With r²SCAN, we obtain for SrMnAsF (114) in P4/nmm (terminated by As over Sr, from the bulk band edges) an ionization energy of 3.6 eV.
With HSE06, we obtain for AgHgPS<sub>4</sub> (10-1) in Pc (terminated by half a layer of S over 2 S, from the bulk band edges) an ionization energy of 6.4 eV.
Calculations on ordered BeTe<sub>0.75</sub>Se<sub>0.25</sub> (100) in P-4m2 (terminated by Be<sub>2</sub>Te<sub>2</sub> over Be<sub>2</sub>TeSe, from the bulk band edges) with HSE06 yield an ionization energy of 5.8 eV.
Calculations on BaSr<sub>2</sub>AlO<sub>4</sub>F (100) in I4/mcm (terminated by Sr over 2 O, from the bulk band edges) with HSE06 yield an ionization energy of 4.9 eV.
With HSE06, we obtain for the (001) surface of Be2Sn2As3P in C2 (ending in As over Sn, from the bulk band edges) an ionization energy of 4.9 eV.
With r²SCAN, we obtain for the (110) surface of Ba<sub>5</sub>Ru<sub>2</sub>O<sub>9</sub>(O<sub>2</sub>) in C2/c (terminated by Ba (out of Ba<sub>3</sub>Ru<sub>2</sub>) over O, half a layer of O, 2 O, Ba<sub>2</sub>Ru<sub>2</sub> (out of Ba<sub>3</sub>Ru<sub>2</sub>) and 2 O, from the bulk band edges) an ionization energy of 3.4 eV.
With r²SCAN+rVV10, we obtain for the (010) surface of C6H5Br3Se in C2/c (ending in half a plane of Br over 2 Se, from the bulk band edges) an ionization energy of 6.7 eV.
With HSE06, we obtain for chalcopyrite-type BeSiP<sub>2</sub> (110) (terminated by BeSiP<sub>2</sub> over BeSiP<sub>2</sub>, from the bulk band edges) an ionization energy of 6.0 eV.